DFT results

dimerized Si(100) (2×1) with one Si-H bond on every dimer atom vs. a-SiO2 with [OH] = 4.1 nm⁻², initial uptake of Si2Cl6 with no inhibitor, under 10 Pa of precursor by transition-state theory on rev-vdW-DF2//r²SCAN+rVV10 (no better than guessing on published processes) (remark: this method missed its lab check on sticking probabilities; first steps on ideal surfaces, not a film's selectivity; one patch of a glass that a learned potential made; the limits are for a further step that takes 1 s or no time; the slab has a lower form; this approach missed its lab check on selectivity; uptake on SiO2 may be too low) → lower limit of log10 of the uptake rate on H-terminated Si over that on SiO2 (250 °C) -9.7, lower limit of log10 of the uptake rate on H-terminated Si over that on SiO2 (400 °C) -7.3, lower limit of log10 of the uptake rate on H-terminated Si over that on SiO2 (550 °C) -5.8, upper limit of log10 of the uptake rate on H-terminated Si over that on SiO2 (250 °C) -6.6, upper limit of log10 of the uptake rate on H-terminated Si over that on SiO2 (400 °C) -4.9, upper limit of log10 of the uptake rate on H-terminated Si over that on SiO2 (550 °C) -3.8
gas-phase DEA reaction CoHCl + e⁻ → CoCl + H⁻ by B2GP-PLYP-D3(BJ)//ωB97X-D3(BJ) (remark: not checked against measurements; spin-contaminated; an electronic state is unsure) → thermochemical threshold energy at 0 K 2.55 eV